The reaction Co(CO)3(NO) → Co(CO)3* + NO* on bare TiN(100) (1.16 nm² cell) was studied in RPBE//r²SCAN+rVV10 (remark: r2SCAN+rVV10 missed its lab check on barriers; its electronic state is in doubt; the adsorbed molecule has a nearly broken bond; the saddle may be that of another motion), where its barrier height measured from the adsorbed state equals 0.92 eV.